Calculated properties

GePtY (No. 187) / r2SCAN / principal component of the electric field gradient at the yttrium site: 0.02 ×10²¹ V/m² / principal component of the electric field gradient at the germanium site: 10.9 ×10²¹ V/m² / asymmetry parameter of the electric field gradient at Ge: 0.00 / Ge quadrupolar coupling constant CQ (absolute value): 51.6 MHz / highest NQR transition frequency for Ge: 8.61 MHz
AuLaPtSn2 (No. 129) / r2SCAN / principal component of the electric field gradient at the lanthanum site: 4.20 ×10²¹ V/m² / asymmetry parameter of the electric field gradient at La: 0.00 / La quadrupolar coupling constant CQ (absolute value): 20.9 MHz / highest NQR transition frequency for La: 4.48 MHz
Ag2InMg8 (No. 44) / r2SCAN / principal component of the electric field gradient at the silver site: 2.66 ×10²¹ V/m² / asymmetry parameter of the electric field gradient at Ag: 0.43 / principal component of the electric field gradient at the indium site: -3.07 ×10²¹ V/m² / asymmetry parameter of the electric field gradient at In: 0.05 / In quadrupolar coupling constant CQ (absolute value): 57.2 MHz / highest NQR transition frequency for In: 9.54 MHz
InNiRuSc (No. 47) / r2SCAN / principal component of the electric field gradient at the scandium site: 1.99 ×10²¹ V/m² / asymmetry parameter of the electric field gradient at Sc: 0.62 / Sc quadrupolar coupling constant CQ (absolute value): 10.6 MHz / highest NQR transition frequency for Sc: 2.18 MHz / principal component of the electric field gradient at the nickel site: -1.09 ×10²¹ V/m² / asymmetry parameter of the electric field gradient at Ni: 0.73
AcNi2PaSi2 (No. 164) / r2SCAN / principal component of the electric field gradient at the actinium site: -35.7 ×10²¹ V/m² / asymmetry parameter of the electric field gradient at Ac: 0.00 / principal component of the electric field gradient at the nickel site: 6.77 ×10²¹ V/m² / asymmetry parameter of the electric field gradient at Ni: 0.00 / Ni quadrupolar coupling constant CQ (absolute value): 26.5 MHz / highest NQR transition frequency for Ni: 13.3 MHz
Mg2Ir5InSi2 (P4/mbm) / r2SCAN / principal component of the electric field gradient at the magnesium site: 0.68 ×10²¹ V/m² / asymmetry parameter of the electric field gradient at Mg: 0.87 / Mg quadrupolar coupling constant CQ (absolute value): 3.27 MHz / highest NQR transition frequency for Mg: 0.884 MHz / principal component of the electric field gradient at the indium site: 2.39 ×10²¹ V/m² / asymmetry parameter of the electric field gradient at In: 0.00
AsBiMn2O6 (No. 62) / r2SCAN+U / principal component of the electric field gradient at the bismuth site: -44.2 ×10²¹ V/m² / asymmetry parameter of the electric field gradient at Bi: 0.41 / Bi quadrupolar coupling constant CQ (absolute value): 451 MHz / highest NQR transition frequency for Bi: 74.1 MHz / principal component of the electric field gradient at the arsenic site: -1.32 ×10²¹ V/m² / asymmetry parameter of the electric field gradient at As: 0.66
C16H11FO4 (P-1) / r2SCAN+rVV10 / principal component of the electric field gradient at the fluorine site: 27.1 ×10²¹ V/m² / asymmetry parameter of the electric field gradient at F: 0.17
Br6In2NaPu (No. 146) / r2SCAN+U / principal component of the electric field gradient at the sodium site: 0.166 ×10²¹ V/m² / asymmetry parameter of the electric field gradient at Na: 0.31 / Na quadrupolar coupling constant CQ (absolute value): 0.417 MHz / highest NQR transition frequency for Na: 0.212 MHz
CuMnP (No. 62) / r2SCAN / principal component of the electric field gradient at the manganese site: -1.54 ×10²¹ V/m² / asymmetry parameter of the electric field gradient at Mn: 0.28 / Mn quadrupolar coupling constant CQ (absolute value): 12.3 MHz / highest NQR transition frequency for Mn: 3.64 MHz / principal component of the electric field gradient at the copper site: -0.75 ×10²¹ V/m² / asymmetry parameter of the electric field gradient at Cu: 0.11
MgNSn (No. 12) / r2SCAN+rVV10 / principal component of the electric field gradient at the magnesium site: 2.69 ×10²¹ V/m² / asymmetry parameter of the electric field gradient at Mg: 0.01 / Mg quadrupolar coupling constant CQ (absolute value): 13.0 MHz / highest NQR transition frequency for Mg: 3.89 MHz / principal component of the electric field gradient at the tin site: -21.9 ×10²¹ V/m² / asymmetry parameter of the electric field gradient at Sn: 0.00
F6FeMgNa (No. 150) / r2SCAN+U / principal component of the electric field gradient at the sodium site: -0.25 ×10²¹ V/m² / asymmetry parameter of the electric field gradient at Na: 0.20 / Na quadrupolar coupling constant CQ (absolute value): 0.618 MHz / highest NQR transition frequency for Na: 0.311 MHz / principal component of the electric field gradient at the magnesium site: -0.28 ×10²¹ V/m² / asymmetry parameter of the electric field gradient at Mg: 0.12
Co2Ga2La2N (No. 12) / r2SCAN / principal component of the electric field gradient at the nitrogen site: 0.84 ×10²¹ V/m² / asymmetry parameter of the electric field gradient at N: 0.91 / N quadrupolar coupling constant CQ (absolute value): 0.414 MHz / highest NQR transition frequency for N: 0.405 MHz
Pu2SbTe (No. 123) / r2SCAN+rVV10 / principal component of the electric field gradient at the antimony site: 1.21 ×10²¹ V/m² / asymmetry parameter of the electric field gradient at Sb: 0.00 / Sb quadrupolar coupling constant CQ (absolute value): 15.9 MHz / highest NQR transition frequency for Sb: 4.78 MHz / principal component of the electric field gradient at the tellurium site: -1.55 ×10²¹ V/m² / asymmetry parameter of the electric field gradient at Te: 0.00
AlBa2MgSi2 (No. 72) / r2SCAN / principal component of the electric field gradient at the barium site: 4.59 ×10²¹ V/m² / asymmetry parameter of the electric field gradient at Ba: 0.19 / Ba quadrupolar coupling constant CQ (absolute value): 26.2 MHz / highest NQR transition frequency for Ba: 13.2 MHz / principal component of the electric field gradient at the magnesium site: -0.33 ×10²¹ V/m² / asymmetry parameter of the electric field gradient at Mg: 0.64
RhY2Zn6 (No. 164) / r2SCAN / principal component of the electric field gradient at the yttrium site: 2.63 ×10²¹ V/m² / asymmetry parameter of the electric field gradient at Y: 0.00 / principal component of the electric field gradient at the rhodium site: 3.21 ×10²¹ V/m² / asymmetry parameter of the electric field gradient at Rh: 0.00 / principal component of the electric field gradient at the zinc site: -3.22 ×10²¹ V/m² / asymmetry parameter of the electric field gradient at Zn: 0.13
Co6Mn5Ti (No. 71) / r2SCAN / principal component of the electric field gradient at the titanium site: 0.14 ×10²¹ V/m² / asymmetry parameter of the electric field gradient at Ti: 0.07 / Ti quadrupolar coupling constant CQ (absolute value): 0.822 MHz / highest NQR transition frequency for Ti: 0.176 MHz
Ag2BiMg2 (No. 127) / r2SCAN / principal component of the electric field gradient at the bismuth site: 4.82 ×10²¹ V/m² / asymmetry parameter of the electric field gradient at Bi: 0.00 / Bi quadrupolar coupling constant CQ (absolute value): 49.2 MHz / highest NQR transition frequency for Bi: 8.20 MHz
CoNi2V (No. 119) / r2SCAN / principal component of the electric field gradient at the vanadium site: -0.21 ×10²¹ V/m² / asymmetry parameter of the electric field gradient at V: 0.00 / V quadrupolar coupling constant CQ (absolute value): 0.259 MHz / highest NQR transition frequency for V: 0.055 MHz / principal component of the electric field gradient at the cobalt site: 1.23 ×10²¹ V/m² / asymmetry parameter of the electric field gradient at Co: 0.00
Hg5Pd2 (No. 127) / r2SCAN / principal component of the electric field gradient at the palladium site: -2.12 ×10²¹ V/m² / asymmetry parameter of the electric field gradient at Pd: 0.68 / Pd quadrupolar coupling constant CQ (absolute value): 33.9 MHz / highest NQR transition frequency for Pd: 9.45 MHz
GeSb2Te4 (No. 55) / r2SCAN+rVV10 / principal component of the electric field gradient at the germanium site: 1.22 ×10²¹ V/m² / asymmetry parameter of the electric field gradient at Ge: 0.59 / Ge quadrupolar coupling constant CQ (absolute value): 5.80 MHz / highest NQR transition frequency for Ge: 0.940 MHz / principal component of the electric field gradient at the antimony site: -18.3 ×10²¹ V/m² / asymmetry parameter of the electric field gradient at Sb: 0.15
BiMn2Se4 (Cmcm) / r2SCAN / principal component of the electric field gradient at the bismuth site: 16.8 ×10²¹ V/m² / asymmetry parameter of the electric field gradient at Bi: 0.34 / Bi quadrupolar coupling constant CQ (absolute value): 171 MHz / highest NQR transition frequency for Bi: 28.3 MHz / principal component of the electric field gradient at the manganese site: -2.51 ×10²¹ V/m² / asymmetry parameter of the electric field gradient at Mn: 0.18
C32H20Co2N2O8 (No. 12) / r2SCAN+rVV10 / principal component of the electric field gradient at the nitrogen site: -7.81 ×10²¹ V/m² / asymmetry parameter of the electric field gradient at N: 0.42 / N quadrupolar coupling constant CQ (absolute value): 3.86 MHz / highest NQR transition frequency for N: 3.30 MHz / principal component of the electric field gradient at the cobalt site: -8.49 ×10²¹ V/m² / asymmetry parameter of the electric field gradient at Co: 0.13
B2O6PdSn (No. 2) / r2SCAN / principal component of the electric field gradient at the tin site: -16.7 ×10²¹ V/m² / asymmetry parameter of the electric field gradient at Sn: 0.27 / principal component of the electric field gradient at the boron site: 2.68 ×10²¹ V/m² / asymmetry parameter of the electric field gradient at B: 0.21 / B quadrupolar coupling constant CQ (absolute value): 2.63 MHz / highest NQR transition frequency for B: 1.33 MHz